Simulation summary

[PBEsol] NbTaCSi [R3m, #160]: enthalpy of formation = -0.49 eV/atom
[PBE] CdZn5O6 [Cm, #8]: lattice parameter a = 17.45 Å, b lattice parameter = 3.323 Å, c = 5.377 Å, crystallographic density Dx = 5.701 g/cm3, nearest-neighbor distance averaged over all atoms = 2.010 Å, β angle of the conventional unit cell = 90.29 degrees
[HSE06@PBE] Sb2S3, 2D sheet, constrained to the Sb2Se3 lattice: E_vac − E_VBM = 5.95 eV
[optB86b-vdW] RuFeAl2 [P4/mmm, #123], under 6 GPa pressure: computed bandgap = 0.00 eV
[PBE] La2NiZnSb4 [P-4m2]: D(E) averaged from about 0.2 eV below to about 0.2 eV above EF = 0.360 states/eV per atom
[PBE] Ca2TiSnO6 [P4/mmm, #123] (remark: doubtful): effective mass of electrons = 0.67 mₑ
[PET-OMat-S (machine-learned potential)] IrCoAl2 [I4/mmm, #139]: enthalpy of formation = -0.78 eV/atom
[PBEsol] Rh3Co7 [P3m1, #156], +2% equibiaxial strain in (0001): net spin moment = 1.24 μB/atom